DFT results

With r2SCAN+U, we obtain for the (010) surface of Ca2CrTaO6 [P21/c] (ending in 2 O over Ca) an E_surf of 1.62 J/m². With r2SCAN, we obtain for a (001)-oriented V₂ZnCuO₇ surface [#5] (Zn-terminated, with O beneath and, on the other side, Cu-terminated, with O beneath) a mean surface energy γ of 0.66 J/m², an energy of the lowest unoccupied surface state below the CBM of 0.21 eV and an average isotropic surface stress (positive = tensile) of -1.4 N/m. With r2SCAN, we obtain for a (111)-oriented In₅La₃ surface [#63] (La-terminated, with La and 2 In beneath) an E_surf of 0.84 J/m². With HSE06, we obtain for a pair made of a N interstitial and a Si-on-C antisite defect in 4H-silicon carbide (remark: Si_C–N_i(0) is lower with its parts further apart; Si_C–N_i can rearrange into a lower defect; N_i can rearrange into a lower defect) a binding energy of the complex (energy cost of separating the pair) for neutral defects of 0.20 eV.